Compound & Symmetry & Case & Functional & Remark & Surface formation energy [J/m^2] \\
\hline
(100)-oriented Cu$_{2}$Pd$_{5}$Sb surface & I4/mmm & 6.1-Å-thick slab & r2SCAN & - & 1.48 \\
(100)-oriented AlTiN surface & I$\bar{4}$m2 & 8.3-Å-thick slab & HSEsol & doubtful: it includes the strain energy of another functional's geometry & 1.31 \\
(10$\bar{1}$0)-oriented SnZnRh$_{4}$Sc$_{2}$ surface & R$\bar{3}$m & 5.1-Å-thick slab & PBEsol & - & 1.99 \\
(11$\bar{2}$0)-oriented ThNa$_{2}$P$_{2}$ surface & P$\bar{3}$m1 & 10.9-Å-thick slab & PBEsol & - & 0.90 \\
NaBeP & P-6m2 & (11-20) surface, 3.7 Å film & r2SCAN & - & 0.89 \\
BaCaTe4 & P4/nbm & (100) surface, 10.3 Å film & HSE06 & - & 0.37 \\
YbH2O2Cl & P21/m & (010) surface, 3.5 Å film & HSE03 & doubtful: it includes the strain energy of another functional's geometry & 0.22 \\
Ag2AsS3 & Imm2 & (010) surface, 22.8 Å film & r2SCAN & doubtful & 0.27 \\
(010)-oriented AlIn$_{4}$AsSb$_{4}$ surface & Imm2 & 9.0-Å-thick slab & HSE06 & - & 0.46 \\
(100)-oriented cesium lead bromide surface & Cmcm & 4.5-Å-thick slab & r2SCAN & - & 0.14 \\
V5Ga3 & I-4m2 & (100) surface, 3.6 Å film & HSE06 & doubtful: it includes the strain energy of another functional's geometry & 2.28 \\
(100)-oriented FeRuSi surface & Cmcm & 3.8-Å-thick slab & rVV10+SOC & doubtful: it includes the strain energy of another functional's geometry & 2.27 \\
(010)-oriented Sn$_{3}$Pt$_{2}$MgSr$_{2}$ surface & Cm & 6.6-Å-thick slab & HSE06 & doubtful: it includes the strain energy of another functional's geometry & 0.93 \\
(110)-oriented AlCuIrTi surface & F$\bar{4}$3m & 6.4-Å-thick slab & vdW-DF-cx & doubtful: it includes the strain energy of another functional's geometry & 2.30 \\
PtNi2B & Cmcm & (010) surface, 8.3 Å film & r2SCAN & - & 1.99 \\
(10$\bar{1}$0)-oriented In$_{2}$Hf$_{4}$BN surface & P$\bar{3}$m1 & 11.5-Å-thick slab & PBEsol & - & 2.39 \\
(110)-oriented CaLi$_{2}$Ge surface & Fm$\bar{3}$m & 11.6-Å-thick slab & r2SCAN+D3(BJ)-ATM & - & 0.98 \\
Nb5In2 & C2/m & (001) surface, 14.7 Å film & r2SCAN+SOC & - & 2.12 \\
(10$\bar{1}$0)-oriented Ni$_{5}$Cr surface & P$\bar{6}$2m & 11.0-Å-thick slab & HISS & doubtful: it includes the strain energy of another functional's geometry & 0.85 \\
Ag2Pd3Sn & C2/m & (010) surface, 6.2 Å film & PBEsol & - & 1.34 \\
(010)-oriented Ba$_{2}$CN$_{2}$Br$_{2}$ surface & C2/m & 11.5-Å-thick slab & HSEsol & doubtful: it includes the strain energy of another functional's geometry & 0.34 \\
monoclinic Lu2O3 & C2/m & (100) surface, 4.5 Å film & CHGNet 0.3.0 (machine-learned potential) & - & 1.13 \\
(11$\bar{2}$0)-oriented CrMgRbF$_{6}$ surface & P312 & 5.2-Å-thick slab & SevenNet-0 (machine-learned potential) & - & 0.54 \\
(110)-oriented CuNi$_{3}$ surface & P4/mmm & 8.7-Å-thick slab & r2SCAN+rVV10 & - & 2.72 \\